Crystal	System	Theory	Remark	q_Bader(W), interlayer average [e]	q_Bader(Si), interlayer average [e]
the bcc Mo(110) / about 10 Å of melt-quenched W5Si3 / bcc Mo(110) junction	the lowest in energy of 3 small samples, listed from the bottom up, close-packed rows parallel	r²SCAN	a learned potential made the glass; the film is partly ordered	0.14	-0.35